Simulation summary

Gd-substituted AlN in the rocksalt structure (Gd cation-site fraction 4.17%), stress-free, one quasi-random Al46Gd2N48 cell by HSE06 on r²SCAN+rVV10 geometries (remark: the same calculation in r2SCAN+rVV10 missed its lab check) => total energy difference with respect to the wurtzite phase 350.9 meV per formula unit